Relaxed structures from a DFT study of the reaction O-H* + WF6 → O-WF5* + HF (first ligand exchange) on α-cristobalite SiO2(101) with 2.4 OSiMe3 and 2.4 OH per nm²

They can include metastable forms, forms that only their symmetry keeps from distorting, and reference structures, such as a clean host or a free molecule. Many lattices were held, and may come from another functional. Learned potentials proposed many of the starting structures, and made any amorphous part.

A slab (12 C, 6 F, 48 H, 64 O, 36 Si and 1 W atoms), relaxed in r2SCAN+rVV10 with the first 40 atoms held:
167
Lattice="12.8567 0 0 -2.0524 12.6918 0 0 0 25" pbc="T T F"
H 7.08 2.814 6
H 3.353 5.987 6
H -0.375 9.16 6
H 8.755 12.333 6
H 1.73 0.184 6.474
H 10.859 3.357 6.474
H 7.132 6.53 6.474
H 3.405 9.703 6.474
O 5.86 1.102 7.332
O 2.133 4.275 7.332
O 11.262 7.448 7.332
O 7.535 10.621 7.332
Si 6.589 2.542 7.355
Si 2.862 5.715 7.355
Si -0.866 8.888 7.355
Si 8.264 12.061 7.355
Si 2.254 0.295 7.843
O 9.267 0.518 7.774
Si 11.383 3.467 7.843
O 5.539 3.691 7.774
Si 7.656 6.64 7.843
O 1.812 6.864 7.774
Si 3.929 9.813 7.843
O 10.941 10.037 7.774
O 0 2.816 7.898
O 9.129 5.989 7.898
O 5.402 9.162 7.898
O 1.675 12.335 7.898
Si 5.232 0.017 8.345
O 2.383 1.84 8.29
Si 1.505 3.19 8.345
O 11.512 5.013 8.29
Si 10.634 6.363 8.345
O 7.785 8.186 8.29
Si 6.907 9.536 8.345
O 4.058 11.358 8.29
O 7.806 2.577 8.414
O 4.078 5.75 8.414
O 0.351 8.923 8.414
O 9.481 12.096 8.414
Si 9.103 1.722 8.837
Si 5.379 4.893 8.846
Si 1.647 8.07 8.837
O 10.411 2.67 8.867
O 6.682 5.848 8.867
O 2.958 9.014 8.869
Si 10.779 11.236 8.853
O -0.773 12.192 8.868
O 5.269 0.636 9.836
O 10.679 7.004 9.826
O 1.524 3.798 9.851
O 6.943 10.144 9.852
O 8.882 1.118 10.313
O 5.196 4.297 10.335
O 1.401 7.485 10.317
O 10.592 10.636 10.341
O 9.645 5.056 11.22
Si 4.856 0.188 11.33
O 0.508 1.879 11.315
Si 10.268 6.546 11.318
O 5.883 8.222 11.261
O 2.148 11.403 11.262
Si 1.135 3.367 11.361
Si 6.524 9.703 11.352
O 11.111 0.568 11.632
O 3.629 6.917 11.587
Si 9.613 1.153 11.749
O 7.396 3.794 11.748
Si 2.138 7.511 11.748
Si 5.878 4.335 11.801
O -0.089 10.09 11.768
Si -1.601 10.657 11.818
O 3.748 1.209 11.91
O 9.15 7.548 11.909
O 0.031 4.373 11.983
O 5.42 10.718 11.957
Si 5.074 7.224 12.244
O 6.151 0.247 12.288
Si 12.56 0.866 12.29
O 9.702 2.663 12.329
O 2.435 3.436 12.316
Si 8.903 4.065 12.268
O 11.563 6.609 12.275
Si 1.406 10.406 12.305
O 5.903 5.846 12.396
O 2.234 9.012 12.359
O 7.789 9.734 12.354
O -1.537 12.167 12.404
O 8.758 0.229 12.747
O 5.019 3.385 12.775
O 1.306 6.58 12.758
O 10.372 9.733 12.799
Si 3.656 2.52 12.852
Si -0.068 5.733 12.859
Si 9.027 8.839 12.884
Si 5.337 12.065 12.854
O 4.915 7.845 13.738
O 12.438 1.443 13.803
O 8.965 4.669 13.771
H 4.364 8.634 13.812
O 1.43 11.006 13.812
H 12.044 2.313 13.93
H 8.462 5.469 13.962
H 1.016 11.86 13.978
O 3.413 2.04 14.367
O -0.301 5.395 14.411
O 8.805 8.333 14.387
O 5.124 11.718 14.407
H 7.489 2.128 14.499
H 0.035 8.437 14.454
H 11.173 8.234 14.813
H 5.799 1.756 14.857
H 3.785 5.081 15.019
H 6.661 6.183 14.955
C -0.68 8.116 15.221
C 6.812 1.726 15.261
H 5.923 9.312 15.293
H 0.985 3.802 15.383
H 7.749 12.671 15.412
H 5.213 4.193 15.558
Si 7.346 0.01 15.746
H 0.876 2.105 15.791
Si 3.202 2.804 15.837
C 4.163 4.396 15.786
Si -0.273 6.384 15.76
C 7.273 6.381 15.84
H 2.169 6.78 15.769
Si 8.02 8.087 15.828
F 9.992 10.994 15.845
F -0.656 12.33 15.785
H 8.004 5.577 15.965
C 6.711 9.369 16.04
H 7.163 10.36 15.982
H 6.864 2.407 16.118
C 1.379 3.035 16.052
H -0.566 8.806 16.061
C 9.136 0.154 16.264
H 10.367 5.576 16.495
C 1.427 6.473 16.513
H 9.331 1.172 16.615
F 12.035 0.795 16.666
H 4.123 4.925 16.743
H 6.592 6.321 16.696
H 3.226 11.772 16.718
C 11.373 5.591 16.926
H 1.763 5.539 16.964
H 10.255 8.149 16.967
H 6.26 9.265 17.033
H 3.481 0.668 17.06
H 1.11 3.298 17.079
H 11.673 4.552 17.096
C 4.252 11.914 17.066
W -1.921 11.979 17.076
H 7.363 12.161 17.068
C 3.831 1.695 17.188
H 4.92 1.672 17.238
H 1.417 7.24 17.296
C 9.211 8.256 17.257
H 4.66 10.931 17.316
F -0.964 10.499 17.613
H 9.091 9.229 17.739
H 11.325 6.094 17.895
H 9.001 7.493 18.013
H 4.223 12.509 17.984
H 3.458 2.048 18.155
F 1.089 0.29 18.291
F 9.682 11.571 18.364

A slab (12 C, 6 F, 48 H, 64 O, 36 Si and 1 W atoms), relaxed in r2SCAN+rVV10 with the first 40 atoms held:
167
Lattice="12.8567 0 0 -2.0524 12.6918 0 0 0 25" pbc="T T F"
H 7.08 2.814 6
H 3.353 5.987 6
H -0.375 9.16 6
H 8.755 12.333 6
H 1.73 0.184 6.474
H 10.859 3.357 6.474
H 7.132 6.53 6.474
H 3.405 9.703 6.474
O 5.86 1.102 7.332
O 2.133 4.275 7.332
O 11.262 7.448 7.332
O 7.535 10.621 7.332
Si 6.589 2.542 7.355
Si 2.862 5.715 7.355
Si -0.866 8.888 7.355
Si 8.264 12.061 7.355
Si 2.254 0.295 7.843
O 9.267 0.518 7.774
Si 11.383 3.467 7.843
O 5.539 3.691 7.774
Si 7.656 6.64 7.843
O 1.812 6.864 7.774
Si 3.929 9.813 7.843
O 10.941 10.037 7.774
O 0 2.816 7.898
O 9.129 5.989 7.898
O 5.402 9.162 7.898
O 1.675 12.335 7.898
Si 5.232 0.017 8.345
O 2.383 1.84 8.29
Si 1.505 3.19 8.345
O 11.512 5.013 8.29
Si 10.634 6.363 8.345
O 7.785 8.186 8.29
Si 6.907 9.536 8.345
O 4.058 11.358 8.29
O 7.806 2.577 8.414
O 4.078 5.75 8.414
O 0.351 8.923 8.414
O 9.481 12.096 8.414
Si 9.104 1.722 8.835
Si 5.379 4.893 8.844
Si 1.649 8.069 8.84
O 10.411 2.671 8.868
O 6.683 5.847 8.867
O 2.958 9.016 8.868
Si 10.779 11.235 8.855
O -0.773 12.191 8.868
O 5.266 0.637 9.835
O 10.664 7.011 9.826
O 6.942 10.16 9.842
O 1.525 3.793 9.854
O 8.881 1.112 10.307
O 5.193 4.293 10.33
O 1.428 7.479 10.323
O 10.589 10.639 10.346
O 9.64 5.061 11.214
O 5.871 8.231 11.231
Si 4.838 0.195 11.327
O 0.503 1.885 11.329
Si 10.257 6.554 11.32
Si 6.51 9.712 11.333
O 2.116 11.417 11.258
Si 1.136 3.372 11.368
O 11.108 0.56 11.635
Si 9.61 1.147 11.743
O 7.4 3.778 11.73
O 3.638 6.925 11.657
Si 5.888 4.335 11.789
Si 2.144 7.523 11.768
O -0.109 10.084 11.79
Si -1.619 10.657 11.831
O 3.741 1.228 11.902
O 9.138 7.546 11.932
O 5.401 10.724 11.936
O 0.034 4.385 11.983
O 6.13 0.251 12.289
Si 12.553 0.868 12.298
O 9.709 2.658 12.315
O 2.432 3.444 12.33
Si 8.905 4.058 12.254
O 11.555 6.616 12.27
Si 5.108 7.232 12.252
O 7.771 9.747 12.336
Si 1.389 10.415 12.309
O 5.933 5.848 12.371
O 2.227 9.03 12.357
O -1.546 12.168 12.418
O 8.742 0.231 12.739
O 5.026 3.399 12.772
O 1.293 6.6 12.77
O 10.344 9.736 12.81
Si 5.32 12.068 12.838
Si 3.664 2.533 12.854
Si -0.076 5.744 12.86
Si 8.995 8.849 12.892
O 12.422 1.451 13.808
O 8.969 4.652 13.76
O 5.053 7.849 13.752
O 1.419 11.021 13.814
H 12.03 2.324 13.927
H 4.654 8.718 13.872
H 8.47 5.451 13.957
H 1 11.872 13.983
O 3.45 2.052 14.372
O -0.32 5.407 14.411
O 8.714 8.374 14.396
O 5.107 11.698 14.387
H -0.109 8.489 14.479
H 7.631 2.111 14.569
H 5.928 1.785 14.908
H 11.054 8.15 14.853
H 3.884 5.093 15.014
H 6.748 6.041 15.017
C -0.789 8.103 15.247
C 6.938 1.708 15.316
H 6.362 9.886 15.302
H 9.802 0.296 15.353
H 1.089 3.904 15.362
H 5.29 4.182 15.574
H 2.163 6.863 15.618
F 10.078 11.147 15.729
F -0.6 12.515 15.725
Si 5.345 12.646 15.744
H 0.896 2.214 15.755
Si 3.254 2.828 15.837
C 4.241 4.404 15.787
Si -0.262 6.397 15.757
Si 7.961 8.051 15.838
C 7.386 6.282 15.874
C 1.437 3.117 16.032
H 8.185 5.541 15.957
H -0.724 8.786 16.098
C 6.485 9.155 16.102
H 7.005 2.358 16.194
H 5.567 8.564 16.155
C 7.149 12.645 16.202
C 1.473 6.564 16.414
H 7.518 11.665 16.506
F 12.059 0.92 16.643
H 10.462 5.49 16.623
H 4.198 4.934 16.743
H 3.241 11.832 16.729
H 6.752 6.163 16.76
H 1.862 5.658 16.879
H 9.375 0.65 17.029
C 11.487 5.563 16.996
H 6.59 9.7 17.043
W -1.866 12.108 17
H 3.515 0.696 17.081
H 1.164 3.387 17.056
H 10.118 7.844 17.092
C 4.278 11.898 17.067
C 3.875 1.721 17.193
H 4.965 1.689 17.231
H 11.844 4.544 17.17
H 1.482 7.359 17.168
C 9.153 8.327 17.239
H 4.616 10.885 17.298
H 9.322 9.39 17.415
F -0.888 10.627 17.496
H 11.466 6.082 17.959
H 4.296 12.481 17.992
F 1.127 0.396 18.246
H 3.516 2.089 18.16
H 8.711 7.917 18.155
F 9.745 11.633 18.273

A slab (12 C, 6 F, 48 H, 64 O, 36 Si and 1 W atoms), relaxed in r2SCAN+rVV10 with the first 40 atoms held:
167
Lattice="12.8567 0 0 -2.0524 12.6918 0 0 0 25" pbc="T T F"
H 7.08 2.814 6
H 3.353 5.987 6
H -0.375 9.16 6
H 8.755 12.333 6
H 1.73 0.184 6.474
H 10.859 3.357 6.474
H 7.132 6.53 6.474
H 3.405 9.703 6.474
O 5.86 1.102 7.332
O 2.133 4.275 7.332
O 11.262 7.448 7.332
O 7.535 10.621 7.332
Si 6.589 2.542 7.355
Si 2.862 5.715 7.355
Si -0.866 8.888 7.355
Si 8.264 12.061 7.355
Si 2.254 0.294 7.843
O 9.266 0.518 7.774
Si 11.383 3.467 7.843
O 5.539 3.691 7.774
Si 7.656 6.64 7.843
O 1.812 6.864 7.774
Si 3.929 9.813 7.843
O 10.942 10.037 7.774
O 0 2.816 7.898
O 9.129 5.989 7.898
O 5.402 9.162 7.898
O 1.675 12.335 7.898
Si 5.232 0.017 8.345
O 2.383 1.84 8.29
Si 1.505 3.19 8.345
O 11.512 5.013 8.29
Si 10.634 6.363 8.345
O 7.785 8.186 8.29
Si 6.907 9.536 8.345
O 4.058 11.358 8.29
O 7.806 2.577 8.414
O 4.078 5.75 8.414
O 0.351 8.923 8.414
O 9.48 12.096 8.414
Si 9.104 1.721 8.836
Si 5.379 4.893 8.844
Si 1.649 8.069 8.84
O 10.41 2.672 8.869
O 6.682 5.847 8.868
O 2.958 9.017 8.868
Si 10.779 11.235 8.856
O -0.773 12.192 8.869
O 5.266 0.637 9.836
O 10.657 7.011 9.827
O 6.948 10.162 9.84
O 1.525 3.795 9.854
O 8.885 1.108 10.307
O 5.194 4.293 10.33
O 1.431 7.48 10.324
O 10.591 10.638 10.346
O 9.655 5.059 11.227
O 5.894 8.222 11.231
Si 4.849 0.19 11.329
O 0.517 1.881 11.329
Si 10.267 6.554 11.326
Si 6.523 9.708 11.331
O 2.133 11.409 11.262
Si 1.146 3.369 11.37
O 11.119 0.558 11.63
O 3.652 6.929 11.643
Si 9.619 1.138 11.741
O 7.41 3.777 11.714
Si 5.897 4.329 11.785
Si 2.156 7.52 11.764
O -0.098 10.086 11.781
Si -1.609 10.656 11.827
O 3.751 1.216 11.916
O 5.407 10.712 11.932
O 0.044 4.375 11.999
O 9.152 7.54 11.956
Si 5.121 7.227 12.247
O 6.149 0.247 12.282
Si 12.564 0.866 12.296
O 9.715 2.65 12.313
O 2.449 3.441 12.322
Si 8.912 4.05 12.254
O 11.578 6.619 12.259
O 7.786 9.751 12.329
Si 1.398 10.411 12.31
O 5.94 5.84 12.374
O 2.234 9.025 12.361
O -1.535 12.166 12.416
O 8.759 0.216 12.737
O 5.044 3.388 12.77
O 1.315 6.587 12.766
O 10.359 9.736 12.81
Si 5.333 12.057 12.833
Si 3.677 2.529 12.857
Si -0.062 5.744 12.86
Si 9.006 8.855 12.899
O 5.058 7.843 13.748
O 12.432 1.447 13.808
O 8.963 4.629 13.765
O 1.422 11.016 13.815
H 12.038 2.319 13.927
H 4.659 8.713 13.866
H 8.447 5.415 13.973
H 0.969 11.849 13.989
O 3.461 2.063 14.379
O -0.311 5.427 14.415
O 8.72 8.407 14.41
H -0.079 8.515 14.446
O 5.117 11.678 14.379
H 7.651 2.085 14.594
H 5.936 1.77 14.881
H 11.089 8.188 14.85
H 3.942 5.101 15.013
H 6.801 6.04 15.037
C -0.747 8.139 15.229
C 6.933 1.682 15.317
H 6.334 9.873 15.339
H 9.781 0.262 15.414
H 1.113 3.919 15.368
H 2.205 6.869 15.547
H 5.333 4.172 15.584
Si -0.221 6.435 15.746
Si 5.319 12.616 15.747
H 0.923 2.233 15.783
Si 3.281 2.843 15.843
C 4.285 4.409 15.79
F 10.072 11.17 15.754
F -0.594 12.511 15.768
C 7.444 6.288 15.889
Si 7.977 8.07 15.854
C 1.466 3.14 16.046
H 8.262 5.566 15.958
H 5.567 8.507 16.147
H -0.665 8.831 16.072
C 6.468 9.125 16.123
H 6.98 2.328 16.2
C 7.11 12.616 16.253
C 1.529 6.594 16.364
F 12.056 0.946 16.647
H 10.509 5.554 16.647
H 7.474 11.637 16.569
H 4.243 4.942 16.745
H 3.182 11.805 16.658
H 1.916 5.693 16.837
H 6.823 6.147 16.781
C 11.537 5.632 17.013
C 4.211 11.849 17.025
W -1.883 12.133 17.03
H 9.319 0.625 17.079
H 3.519 0.717 17.1
H 1.198 3.421 17.068
H 1.565 7.404 17.102
H 10.153 7.95 17.088
H 6.543 9.65 17.079
C 3.897 1.737 17.203
H 4.986 1.687 17.237
H 11.892 4.615 17.208
H 4.532 10.825 17.233
C 9.165 8.378 17.253
H 9.279 9.444 17.455
F -0.93 10.647 17.562
H 11.523 6.174 17.963
H 4.213 12.404 17.967
H 3.547 2.116 18.169
H 8.754 7.923 18.161
F 1.106 0.432 18.272
F 9.709 11.682 18.292
